DFT results

With optB88-vdW, we obtain for W3MoSi8 in C2/m (at 2 GPa) a volume per atom of 13.7 A^3/atom. With DFT-r2SCAN, we obtain for trigonal barium lead titanium oxide (Ba₂PbTi₃O₉) in P3̄m1, #164 a calculated band gap Eg of 2.16 eV. Calculations on SnSi3O8 in C2/m with DFT-r2SCAN yield an E_f of -2.56 eV per atom. Calculations on trigonal PdAuSn₂ intermetallic in P3̄m1, #164 with DFT-PBE yield a volume per atom of 22.0 A^3/atom.